[r²SCAN on r²SCAN+rVV10 geometries] Ga in place of Zn at the 180° domain wall on (21-30) in wurtzite ZnO, an IDB* with a kink every 2½ cells, whose step moves those kinks, charge +1, one defect per 89 Å² of wall (remark: not checked against measurements; uncorrected for its images' field, which can attract the wall): binding energy to the wall (positive if they attract) = 0.083 eV, size of its energy difference between the two domains = 0.001 eV
[r²SCAN-D4//ωB97X-D3(BJ)] gas-phase dissociation AlCl2(hfac) → AlCl2 + hfac, hfac: hexafluoroacetylacetonato (remark: not checked against measurements): bond dissociation energy at 0 K = 5.80 eV
[r²SCAN + one-dimensional multiphonon theory with HSE06 coupling] wurtzite gallium nitride, manganese replacing gallium (Mn_{Ga}), net spin 2 μB at charge +2 and 3 μB at charge +1 (remark: from an extrapolated curve; other routes probably dominate; such values missed their lab check badly, and real capture can be far faster): direct multiphonon capture cross-section at 300 K (electron capture at charge +2) = 4e-22 cm²
[r2SCAN meta-GGA] a-In-Zn-O (cation ratio In:Zn = 1:3), Zn atom (neighbours O at 1.95, 1.97 and 2.03 Å; H at 1.64 Å; nearest metal Zn at 2.82 Å; 1.64 Å from the defect) at an O vacancy holding one H (charge -1; as H on metal; the missing O was bonded to 2 In and 2 Zn; nearest metals Zn at 1.8 Å, In at 2.0 Å, In at 2.3 Å, Zn at 2.4 Å and Zn at 3.3 Å) (remark: not checked against measurements; a learned potential made the glass; it may ionize in a larger cell; metals trap two of the electrons, and in HSE06 such forms are almost never as stable as charge +1; without the cell's charged background, about 0.2 eV higher per unit of positive charge; with the core hole its sign may differ): initial-state Zn 1s binding-energy shift (relative to its element's mean in the defect-free film) = 0.64 eV, initial-state Zn 1s binding-energy shift (relative to the same atom without the defect) = 0.55 eV
[HISS] oxygen vacancy (V_O) in the vicinity of the β-Ga2O3(-201)/amorphous SiO2 interface, 1.4 Å into the amorphous SiO2 from interface 1, at a site bonded to 2 Si (remark: one site in one model; not converged with the cell's size; the same calculation in HSE06 missed its lab check): transition level above valence band of β-Ga2O3 (+2/0) = 4.01 eV
[LAK on r²SCAN geometries] amorphous 1:3:6 indium-gallium-zinc oxide, O atom (bonded to 2 Ga and 1 Zn; 3.04 Å from the defect) at an O vacancy (charge +2; the missing O was bonded to 1 Ga and 3 Zn; nearest metals Zn at 2.1 Å, Ga at 2.3 Å, Zn at 2.5 Å, Zn at 2.6 Å and Zn at 3.1 Å) (remark: such values missed their lab check; a learned potential made the glass; includes a lasting rearrangement of the glass): quadrupole coupling C_Q of ¹⁷O = 4.84 MHz
[LAK ΔSCF on r²SCAN geometries] amorphous 1:1:4 indium-gallium-zinc oxide, In atom (with a share of the trapped electrons; neighbours O at 2.10, 2.20, 2.30 and 2.40 Å; nearest metal Zn at 2.68 Å; 4.08 Å from the defect) at interstitial H (charge -1; as a hydroxyl; nearest metals Ga at 2.4 Å, Zn at 2.5 Å, Zn at 2.6 Å, Ga at 2.8 Å and Ga at 3.0 Å) (remark: not checked against measurements; a learned potential made the glass; it may ionize in a larger cell; metals trap two of the electrons, and in HSE06 such forms are almost never as stable as charge +1; without the cell's charged background, about 0.2 eV higher per unit of positive charge): core-level In 3d binding-energy shift (relative to its element's mean in the defect-free film) = -0.61 eV
[rev-vdW-DF2//r²SCAN+rVV10] bulk Cu (space group Fm-3m), etch reaction Cu(s) + H(Me2amd)(g) → Cu(Me2amd)(g) + 0.5 H2(g) (Me2amd = N,N'-dimethylacetamidinate) (remark: only r2SCAN+rVV10 has a lab check's verdict): overall reaction energy per atom removed = 2.96 eV
[LAK on r²SCAN geometries] a-Ga-Zn-O (cation ratio Ga:Zn = 5:1), O atom (bonded to 3 Ga; 2.81 Å from the defect) at an O vacancy holding one H (charge +1; as H on metal; the missing O was bonded to 3 Ga; nearest metals Ga at 1.8 Å, Ga at 2.0 Å, Ga at 2.0 Å, Zn at 3.2 Å and Ga at 3.4 Å) (remark: such values missed their lab check; a learned potential made the glass; includes a lasting rearrangement of the glass): quadrupole coupling C_Q of ¹⁷O = 4.94 MHz
[ωB97X-D3(BJ)] gaseous Zr(NCO)4, name: tetrakis(isocyanato)zirconium: Hirshfeld charge on the Zr atom = 0.97 e, Hirshfeld charge on each isocyanato ligand = -0.24 e
[HSE06 hybrid DFT] β-silicon carbide, rhenium replacing silicon (Re_{Si}): highest stable charge = 2 e, lowest stable charge = 0.00 e
[transition-state theory on HSE06-D3(BJ)//r²SCAN+rVV10] amorphous HfO2 with 6.7 OH per 100 Å² of surface, reaction Ru(dmbd)(CO)3 → Ru(dmbd)(CO)2* + CO (Ru(dmbd)(CO)3 = tricarbonyl(2,3-dimethylbutadiene)ruthenium), 1.19 nm² cell, gas at 10 Pa (remark: not checked against measurements; one patch of a glass that a learned potential made; other bonds change too): log10 of the rate constant of desorption of the gaseous product in s⁻¹ (250 °C) = 13.0